Simulation summary

When the combined attack of HF and H3O⁺ on a Ti(OH)3-OTi(OH)3 cluster representing TiO2 with Ti–O bond rupture in aqueous medium (via initial addition of the incoming ligand to the metal, 1 M etchant as a preformed complex, 3 added explicit waters) is calculated with ωB97M-V/SMD//B3LYP-D4 (remark: this method missed its lab check; no saddle was found, so a constrained structure stands in for it; includes the metal's uptake of water; the metal may hold too few waters; forms with a further bridge, which can be much lower, were left out), the Gibbs energy at 25 °C of the second transition state, where the titanium–oxygen bond breaks, referenced to infinitely separated reactants is -33.7 kJ/mol. When an O atom (bonded to 2 In and 2 Zn; 3.22 Å from the defect) at an O vacancy holding two H (charge 0; as one H on metal and a hydroxyl; the missing O was bonded to 3 In; nearest metals In at 2.0 Å, In at 2.2 Å, In at 2.3 Å, Zn at 3.0 Å and In at 3.2 Å) in am-InGaZnO4 is calculated with HSE06 on r²SCAN geometries (remark: such values missed their lab check; a learned potential made the glass; includes a lasting rearrangement of the glass; the sign means little, as η is near 1), the ¹⁷O quadrupole coupling constant (C_Q) is -1.98 MHz. We ran PBE0-D3(BJ)/SMD//B3LYP-D4 on the breaking of the In-O bond in [In(OH)3-OSi(OH)3]⁻ (a model cluster for indium silicate) by HF in aqueous solution (3 additional explicit H₂O, etchant at 1 mol L⁻¹, path starting with binding of the new group at the metal center) (remark: this method missed its lab check; includes the metal's uptake of water; the metal may hold too few waters; forms with a further bridge, which can be much lower, were left out) and found that its G(product complex) − G(separated reactants) at 25 °C is -18.2 kJ/mol. When a shorted capacitor of polar (Pca21) Hf0.5Zr0.5O2 (111) between Ru(0001) electrodes (6 cation planes thick, ordered alloy, hcp Ru strained to fit the film, abrupt single-domain model, polarization counted from cubic fluorite, with Sc in place of all the outermost cations and 1/2 O removed for each outermost cation at its top interface, polarized away from the top interface, at the interface that the polarization points away from) is calculated with r²SCAN+rVV10 (remark: not checked against measurements; the film reconstructed here), the interlayer spacing between the last cation layer of the film and the first electrode layer is 2.79 angstrom, the first-layer buckling of the electrode is 0.14 angstrom, the areal Bader charge density of the nearer half of the electrode is 0.61 e/nm², the mean QTAIM charge of the outermost O atoms in the film is -1.22 e and the maximum O–cation rumpling at the film's termination (positive for O outward) is 1.15 angstrom. When the reaction SiBr2Cl2* → SiBrCl2* + Br* on Si-terminated HfSi(210) (axes b < c < a) is calculated with harmonic transition-state theory on r²SCAN+rVV10//rev-vdW-DF2 (remark: the same calculation in rev-vdW-DF2 missed its lab check on barriers), the log10(k_f/s⁻¹) at 200 °C is 9.9, the log10(k_f/s⁻¹) at 300 °C is 10.4, the log10(k_f/s⁻¹) at 400 °C is 10.8, the log₁₀(k_−1/s⁻¹), reverse step, per site with θ = 1 for each reacting adsorbate, T = 300 °C is -9.8 and the log10 γ at 300 °C, γ = reaction probability per gas-surface collision is -0.1. When an O atom (bonded to 2 In and 2 Zn at 1.99 to 2.19 Å) in amorphous indium-zinc oxide (1:2 In:Zn) (melt-quench model no. 3, without defects) is calculated with LAK on r²SCAN geometries (remark: such values missed their lab check; a learned potential made the glass), the ¹⁷O quadrupole coupling constant (C_Q) is -2.75 MHz. When an In atom (bonded to 4 O; 3.63 Å from the defect) at an O vacancy (charge 0; the missing O was bonded to 3 In; nearest metals In at 1.8 Å, In at 1.9 Å, In at 2.2 Å, Zn at 3.4 Å and Zn at 3.5 Å) in amorphous indium-zinc oxide (5:1 In:Zn) is calculated with r2SCAN (remark: such values missed their lab check, which had only other elements; a learned potential made the glass; it may ionize in a larger cell; includes a lasting rearrangement of the glass), the nuclear quadrupole interaction constant C_Q(¹¹⁵In) is 270 MHz and the asymmetry parameter η of the electric field gradient tensor is 0.70. When a Zn atom (bonded to 3 O; to 4 O without the defect; 3.44 Å from the defect) at interstitial H (charge -1; as H on metal; nearest metals Zn at 1.7 Å, Zn at 1.7 Å, Ga at 2.9 Å, Zn at 3.2 Å and Zn at 3.2 Å) in amorphous Ga-Zn oxide (Ga:Zn = 1:5) is calculated with r2SCAN (remark: not checked against measurements; a learned potential made the glass; usually not the lowest form at this charge; without the cell's charged background, about 0.2 eV higher per unit of positive charge; with the core hole its sign may differ), the initial-state Zn 1s core-level binding energy shift relative to the Zn average in the defect-free film is 0.39 eV and the initial-state Zn 1s core-level shift (CLS) from the same atom's binding energy in the pristine structure is 0.04 eV. When a substitutional Mn impurity at the Ga site complexed with the Ga vacancy in hexagonal GaN (charge -3, spin 2, about Cs symmetry, nucleus: Ga with 4 N at 1.93 to 1.96 Å, 3.27 Å from the atom with the most spin, mean of 2 alike) is calculated with HSE06 (remark: may be spin-contaminated; the isotropic part lacks core polarization), the ⁶⁹Ga isotropic hyperfine coupling is 9.76 MHz and the ⁶⁹Ga anisotropic hyperfine parameter b (A∥ = a + 2b) is 0.68 MHz. When Sc segregated to the coincidence interface between Cu(111) and Ru(0001) (0.72 nm² of interface per solute atom, supercell with 13:12 surface cells, rotation angle 16.1°, in-plane strains in Ru of -2.7% and -2.7%) is calculated with PBEsol (remark: the same calculation in r2SCAN missed its lab check; an idealized interface, with no sites tried inside the Ru; the conductor would break within itself first), the solute-induced change in the work of separation per solute atom in the Rice-Wang model, solute on the Cu side after fracture (negative = embrittling) is 0.15 eV. We ran r2SCAN on an O atom (bonded to 2 In and 2 Zn; to 2 In and 1 Zn without the defect; 2.56 Å from the defect) at an O vacancy holding one H (charge -1; as H on metal; the missing O was bonded to 2 In and 2 Zn; nearest metals Zn at 1.7 Å, Zn at 2.0 Å, In at 2.1 Å, In at 2.1 Å and In at 3.1 Å) in amorphous 1:1:2 indium-gallium-zinc oxide (remark: not checked against measurements; a learned potential made the glass; it may ionize in a larger cell; metals trap two of the electrons, and in HSE06 such forms are almost never as stable as charge +1; without the cell's charged background, about 0.2 eV higher per unit of positive charge; with the core hole its sign may differ) and found that its initial-state O 1s core-level binding energy shift relative to the O average in the defect-free film is -0.49 eV and its initial-state O 1s core-level shift (CLS) from the same atom's binding energy in the pristine structure is -0.33 eV. We ran r²SCAN with semicore states on an O atom (bonded to 2 Ga and 1 Zn at 1.83 to 1.96 Å) in amorphous Ga-Zn oxide (Ga:Zn = 2:1) (defect-free, quenched sample 5) (remark: such values missed their lab check; a learned potential made the glass) and found that its ¹⁷O quadrupole coupling constant (C_Q) is 5.22 MHz.